## In2GaN3 (P31m), neutral In antisite on the Ga site (In_Ga), 36-atom host supercell, chemical potentials taken from the elemental phases
r²SCAN results
energy of formation: 1.00 eV

## YAg6Al4 (P-6m2), neutral Ag self-interstitial (Ag_i), 33-atom host supercell, chemical potentials taken from the elemental phases
r2SCAN+SOC results
remark: doubtful: it includes the strain energy of another functional's geometry
energy of formation: 1.62 eV

## SnSi2 (P2/m), neutral vacant Si site (Va_Si) (site 1 of 4), Sn-rich limit, 24-atom supercell
SevenNet-0 (machine-learned potential) results
energy of formation: 1.25 eV

## HfSn2S6 (P-31m)
SCAN results
remark: doubtful: it includes the strain energy of another functional's geometry
ΔHf: -0.84 eV per atom